We ran r2SCAN on cubic Co₆Sc₁₂Te (space group Im-3, cubic) and found that its net magnetic moment μ is 0.06 μB/atom. We ran r2SCAN+rVV10 on cubic Pd₃SrO₄ (space group Pm-3n, cubic) and found that its net magnetic moment μ is 0.00 μB/atom. We ran r2SCAN+U on NaGdTi2O6 (space group Pmn21) (remark: the magnetic order is undecided) and found that its net magnetic moment μ is 0.70 μB/atom. We ran r2SCAN+rVV10 on monoclinic CoC₆H₂O₄N₂·4H₂O (space group C2/c, monoclinic) and found that its net magnetic moment μ is 0.00 μB/atom. When 19H-carborundum is calculated with r2SCAN, the net magnetic moment μ is 0.00 μB/atom. When MoPd8 (space group I4/mmm) is calculated with r2SCAN, the net magnetic moment μ is 0.00 μB/atom. When orthorhombic Pt₃HgO₆ (space group Cmmm, orthorhombic) is calculated with r2SCAN, the net magnetic moment μ is 0.00 μB/atom. When orthorhombic RhTaGe (space group Pnma, orthorhombic) is calculated with r2SCAN, the net magnetic moment μ is 0.00 μB/atom.